{"formula": "HfNb3Si3Ge", "sg": "Pm, No. 6", "case": "-0.5% uniaxial strain along [010]", "xc": "DFT (PBEsol)", "average DOS within approximately ±0.2 eV of the Fermi level [states/eV per atom]": 0.552, "strain energy [meV per atom]": 0.196, "uniaxial stress (tension positive) [GPa]": -0.821}
{"formula": "Co2PGe", "sg": "P-6m2", "xc": "DFT (PBEsol)", "average DOS within approximately ±0.2 eV of the Fermi level [states/eV per atom]": 0.575, "average electron speed at the Fermi level [10⁵ m/s]": 5.151}
{"formula": "NbSTe", "sg": "P-6m2, No. 187", "xc": "PBE+D3(BJ)", "average DOS within approximately ±0.2 eV of the Fermi level [states/eV per atom]": 1.161}
{"formula": "ZrNbSi2", "sg": "Pmmm, No. 47", "xc": "LAK", "average DOS within approximately ±0.2 eV of the Fermi level [states/eV per atom]": 0.512, "average electron speed at the Fermi level [10⁵ m/s]": 5.670}
{"formula": "LiAu2", "sg": "P6/mmm, No. 191", "xc": "DFT-LDA", "average DOS within approximately ±0.2 eV of the Fermi level [states/eV per atom]": 0.257, "average electron speed at the Fermi level [10⁵ m/s]": 11.63}
{"formula": "Ru4SbP", "sg": "P4mm", "case": "on the lattice of Ru4AsP", "xc": "rev-vdW-DF2", "average DOS within approximately ±0.2 eV of the Fermi level [states/eV per atom]": 0.860}
{"formula": "hcp Ru", "sg": "P63/mmc", "xc": "DFT (PBE)", "average DOS within approximately ±0.2 eV of the Fermi level [states/eV per atom]": 0.843}
{"formula": "FeCo2Pd", "sg": "P-6m2, No. 187", "xc": "DFT (PBE)", "average DOS within approximately ±0.2 eV of the Fermi level [states/eV per atom]": 1.087, "average electron speed at the Fermi level [10⁵ m/s]": 2.501, "spin polarisation in the vicinity of the Fermi level [%]": -67.39, "largest single-site spin moment (m_max) [Bohr magnetons]": 2.456}
{"formula": "CGSe", "sg": "I4_1/amd, No. 141", "xc": "DFT (PBEsol)", "average DOS within approximately ±0.2 eV of the Fermi level [states/eV per atom]": 0.402, "ΔE relative to I-42d [meV per atom]": 190.3}
{"formula": "ordered Ta0.5Nb0.5Si", "sg": "R-3m, No. 166", "case": "at 8 GPa", "xc": "rSCAN", "average DOS within approximately ±0.2 eV of the Fermi level [states/eV per atom]": 0.563, "average electron speed at the Fermi level [10⁵ m/s]": 5.391}
{"formula": "Cu3CoSb2", "sg": "P4mm, No. 99", "xc": "PBE+SOC", "remark": "doubtful", "average DOS within approximately ±0.2 eV of the Fermi level [states/eV per atom]": 0.621}
{"formula": "BaSrRu2O6", "sg": "Amm2", "case": "-1.2% biaxial strain in the (001) plane", "xc": "revTPSS", "average DOS within approximately ±0.2 eV of the Fermi level [states/eV per atom]": 0.605}